Computed values

Within DFT (r2SCAN), the La4Pd3Cu(001) surface [Pmm2] is found to have a γ_surf of 0.71 J/m².

Ge2P2Se6 [P2_1/c] was studied in r2SCAN+D4, where its ΔHf equals -0.16 eV per atom.

AgTe5 [Cmcm] was studied in r2SCAN+D4, where its magnetic moment equals 0.00 μ_B/atom.

PaPdGa5 [P4/mmm] was studied in DFT (r2SCAN), where its ΔHf equals -0.48 eV per atom.

the Nd2CuGa3(0001) surface [P6/mmm] was studied in DFT (r2SCAN), where its γ_surf equals 1.26 J/m².

CsMgBi [Pnma] was studied in r2SCAN+rVV10, where its shear modulus μ equals 18 GPa and its E-modulus equals 45 GPa.

Sr3Ge7Si5O27 [P1] was studied in an optimally tuned hybrid (PBE-based), where its tuned amount of Fock exchange in the short range equals 28.7 % and its WF spread Ω for the orbital used to tune the hybrid equals 0.87 Å².

NaGaSe2 [I-4m2] was studied in r2SCAN+rVV10, where its mean atomic volume equals 23.4 Å³ per atom.

Within DFT (r2SCAN), FeCo2Al4 [I4/mmm] is found to have a mean atomic volume of 13.1 Å³ per atom.

NdSm2Ta3O12 [P2_1/c] was studied in DFT (r2SCAN), where its ΔHf equals -3.51 eV per atom.

Within DFT (r2SCAN), the ZrOsP(20-21) surface [P-62m] is found to have a γ_surf of 1.89 J/m².

Within DFT (r2SCAN), the (100) surface of Sr5Ge2 [C2/c] (remark: on (100), next to Sr) is found to have a CH4 dissociation barrier starting from the gas-phase molecule at the r2SCAN level of 0.91 eV, a r2SCAN activation energy for dissociation of adsorbed CH4 of 1.01 eV, a DFT-r2SCAN transition-state energy for bond cleavage in CH4 of 0.91 eV and an EFS(CH4 dissociation, adjacent fragments, r²SCAN) of -0.92 eV.

The (11-1) surface of GdY17FeGa5O36 [Cm] was studied in DFT (r2SCAN), where its γ_surf equals 1.12 J/m².

ScTiNb2C3N [R3m] was studied in DFT (r2SCAN), where its shear modulus μ equals 199 GPa and its E-modulus equals 480 GPa.

The (01-12) surface of TaNb2Re3 [P-3m1] was studied in DFT (r2SCAN), where its work function Φ equals 4.69 eV.

Within hybrid DFT (HSE06), RbCuHfS3 [Cmcm] (elements: metals) is found to have an E_form of the lowest-energy stoichiometric antisite pair of 2.09 eV.

Sc17SnSe18S18 [P1] was studied in DFT (r2SCAN), where its mean atomic volume equals 21.7 Å³ per atom.

BaCuSeF [P4/nmm] was studied in the study of doping limits (r2SCAN, against HSE06's band edges), where its EC − EF at the n-type doping limit equals 1.82 eV.

CaNiAl2 [Cmcm] was studied in r2SCAN+rVV10, where its ΔHf equals -0.49 eV per atom.

Ti8N7 [Fm-3m] was studied in DFT (r2SCAN), where its mean atomic volume equals 10.1 Å³ per atom.

Within DFT (r2SCAN), the La5Y3O12(02-21) surface [P3m1] is found to have a γ_surf of 0.85 J/m².

Within r2SCAN+rVV10, LiZnBe2AlS5 [Cmc21] is found to have an average surface energy γ_avg of the Wulff particle of 0.57 J/m², a dominant facet family's share of the equilibrium crystal shape (ECS) area of 42 %, an ECS flatness of 1.98 and a formation energy E_f of 5 nm NPs of -1.148 eV per atom.

NaAgAl2F8 [Amm2] was studied in DFT (r2SCAN), where its bulk modulus equals 76 GPa.

KIn3As2Se2 [I-4m2] was studied in r2SCAN+rVV10, where its magnetic moment equals 0.00 μ_B/atom.